Simulation summary

## OH-terminated amorphous SiO2 (4.1 OH nm⁻²), reaction [C5H8O2]H* + RuO4 → [C5H8O2]ORuO2(OH)* at a full inhibitor layer of pivalic acid (bound by tBuCOOH + OH* → C5H9O2* + H2O; 2.8 per nm²), less one molecule per cell,, 1.45 nm² supercell, gas pressure 10 Pa
transition-state theory on rev-vdW-DF2//r2SCAN+rVV10 results
remark: not checked against measurements; one patch of a glass that a learned potential made; the slab has a lower form; with estimated vibrations
log10 of the net rate per site in s⁻¹ at 150 °C, ignoring competing reactions: -9.6
log10 of the net rate per site in s⁻¹ at 250 °C, ignoring competing reactions: -7.7
log10 of the net rate per site in s⁻¹ at 350 °C, ignoring competing reactions: -6.3

## Y-doped ZnO (P63mc, 2.78% of Zn sites substituted, 1.2×10²¹ cm⁻³), non-SOC calculation, ordered array of neutral impurities, host at its undoped r2SCAN lattice constants
TASK on r2SCAN geometries results
remark: the same calculation in HSE06 missed its lab check
optical band gap widening of the undoped host with the same number of electrons in the rigid-band model: 1.281 eV
m*_opt (undoped host, rigid bands, same electron concentration): 0.460 m_0
unscreened intraband plasma energy ħω_p of the dopant-free host with the Fermi level rigidly shifted to the same electron density: 1.88 eV